Computed values

We ran PBEsol on In4BiSb3O8 (R-3m) (remark: doubtful: the cell and its end members may not have kept one structure) and found that its InBiO2–InSbO2 mixing energy (R-3m endmembers as reference) is -1.450 meV atom⁻¹.

When In4Bi3SbO8 (R-3m) is calculated with HSE06 (remark: doubtful: it includes the strain energy of another functional's geometry), the InBiO2–InSbO2 mixing energy (R-3m endmembers as reference) is -4.066 meV atom⁻¹.